the Al_Hf defect in an MIM stack of orthorhombic Hf0.5Zr0.5O2 between W(001) electrodes (site with 6 O ligands inside the orthorhombic Hf0.5Zr0.5O2 layer, 3.1 Å away from the electrode's last atomic plane at interface 1, areal concentration 7.5×10¹³ per cm²) was studied in r²SCAN (remark: one site in one model), where its number of electrons the electrode gains from the defect, from Bader analysis equals -0.38, its d(Al–O), shortest bond of the Al atom equals 1.72 angstrom and its Bader charge on Al equals 2.58 e.
the aqueous cleavage of the Al-O bond of Al(OH)2(H2O)-OSi(OH)3 (a cluster model of a silicate of Al) by H2PO4⁻ (3 further explicit waters, etchant at 1 mol/L, a path on which the metal first binds the new group) was studied in ωB97M-V/SMD//B3LYP-D4 (remark: this method missed its lab check; the change with temperature is unreliable; the metal has fewer neighbors than in many solids, so may react far more easily than its film; the metal may hold too few waters; ωB97M-V's barriers on metals are below measured ones; forms with a further bridge, which can be much lower, were left out), where its maximum Gibbs energy rise from the reactants or any minimum to a later transition state at 80 °C equals 43.8 kJ/mol, its lg(k/s⁻¹) per bond from Eyring theory at 80 °C and c(etchant) = 1 mol/L equals 6.4, its maximum Gibbs energy rise from the reactants or any minimum to a later transition state at 160 °C equals 44.8 kJ/mol and its lg(k/s⁻¹) per bond from Eyring theory at 160 °C and c(etchant) = 1 mol/L equals 7.6.
Within r²SCAN, the P-4m2 phase of Si3Ge with antimony substituted for 2.08% of its germanium atoms (2.5×10²⁰ dopants per cm³) (long-range-ordered alloy, regularly spaced neutral dopants, constrained to the pristine r2SCAN cell, no SO coupling) (remark: the same calculation in HSE06 missed its lab check) is found to have a calculated doping-induced band gap change between the host-like band edges of -0.034 eV.
Within optB88-vdW//rev-vdW-DF2, the reaction Ni(EtCp)* → Ni(cyclo[C(CHCH3)CHCHCHCH])* + H* on Ni(111) (remark: this method puts whole depositions too far uphill) is found to have a reaction energy E_rxn, non-interacting separate adsorbates of 0.12 eV.
Within HSE06//r2SCAN+rVV10, the removal of one surface atom as AlF3(g) on reorganized amorphous Al2O3 surface with fluorine after HF adsorption to a coverage of 1.8 nm⁻² (1.11 nm² surface cell) (remark: not checked against measurements; a rebuilt layer, which a real surface needn't reach; an upper bound; one patch of a glass that a learned potential made) is found to have a lowest-energy removal cost among the sites examined, any ligands taken off the surface of 2.62 eV.
An In atom (neighbours O at 2.15, 2.17, 2.17, 2.19, 2.20 and 2.26 Å; nearest metal Ga at 3.02 Å; 5.28 Å from the defect) at an O vacancy (charge +1; the missing O was bonded to 3 In; nearest metals In at 1.7 Å, In at 2.1 Å, In at 2.7 Å, In at 3.0 Å and In at 3.5 Å) in amorphous phase of In-Ga-Zn-O with 10:1:1 cation stoichiometry was studied in HSE06 on r2SCAN geometries (remark: not checked against measurements; a learned potential made the glass; the structure isn't a minimum in HSE06; this method's Ga and In couplings were 30 to 70% too small in two measured radicals; the isotropic part lacks core polarization; this form is never the stable one in HSE06), where its isotropic hyperfine interaction with the indium-115 nucleus equals 31.6 MHz, its weakest principal hyperfine coupling to the indium-115 nucleus equals 29.1 MHz, its ¹¹⁵In HFCC (intermediate-magnitude principal component) equals 29.4 MHz and its ¹¹⁵In HFCC (largest-magnitude principal component) equals 36.2 MHz.
Within r²SCAN, cleavage on the (100) plane of Ir (Fm-3m) (cut between atomic planes 1.92 Å apart) is found to have a number of broken bonds per unit area of 54.2 per nm² and a longitudinal stiffness coefficient C_nnnn along the plane normal n of 634 GPa.
*Hf(NH2)Cl → *Hf(NH2) + *Cl on the Hf/N-terminated HfN(100) facet was studied in harmonic transition-state theory on RPBE//rev-vdW-DF2 (remark: the program warned about an electronic state), where its lg(k_fwd/s⁻¹) at 200 °C equals 0.6, its lg(k_fwd/s⁻¹) at 300 °C equals 2.7, its lg(k_fwd/s⁻¹) at 400 °C equals 4.2 and its log10 of the reverse rate coefficient in s⁻¹ per surface site at 300 °C, for unit coverages of the reacting species equals 9.6.